Computed values

| Crystal | Space group | Method | Wavelength (dip in reflectance) [nm] | Reflectance (dip in reflectance) [%] |
|---|---|---|---|---|
| intermetallic BaNi4Ga6 | P-6m2, no. 187 | r2SCAN meta-GGA | 440 | 44 |
| YRuGeSi | P21/m, no. 11 | r2SCAN meta-GGA | 600 | 40 |